Computed values

RPBE//rev-vdW-DF2 run on CH3O_ads → HCHO_ads + H_ads on silicon-terminated tetragonal MoSi2(112) (remark: not checked against measurements) finished: reaction energy (each species adsorbed separately) = 0.50 eV
scalar-relativistic MP2 run on single gas-phase pair of neutral Ge and Ba atoms, pair energy minus the sum of the isolated-atom energies, lowest state found (remark: not checked against measurements) finished: interaction energy (0.9 Å apart) = 318.9 eV, interaction energy (1 Å apart) = 205.3 eV, interaction energy (1.1 Å apart) = 136.8 eV, interaction energy (1.2 Å apart) = 92.84 eV, interaction energy (1.3 Å apart) = 63.29 eV, interaction energy (1.4 Å apart) = 43.02 eV
r2SCAN on r2SCAN+rVV10 geometries run on bare W(110), surface W atom (bonded to 10 W, and to O and N of the adsorbate; 0.1 Å above the adsorbate-free surface's top heavy atom) beside intact adsorbed NO, coverage 0.88 per nm² (remark: at best metastable, as a reacted form is lower) finished: Bader charge of W (ground state) = 0.54 e, Bader charge of W (with the core hole, counting its charge) = -0.01 e
PBEsol + Boltzmann transport with a constant relaxation time run on AuPb3 in I-42m, DFT-r2SCAN optimised crystal structure (remark: the same calculation in r2SCAN missed its lab check on Hall coefficients for a constant mean free path; a component's sign depends on the scattering that is assumed) finished: ordinary weak-field Hall coefficient at 295 K (negative if electron-like) (field along a) = 2.65 ×10⁻¹⁰ m³/C, ordinary weak-field Hall coefficient at 295 K (negative if electron-like) (field along c) = 2.46 ×10⁻¹⁰ m³/C, ordinary weak-field Hall coefficient at 295 K (negative if electron-like) (averaged over directions) = 2.58 ×10⁻¹⁰ m³/C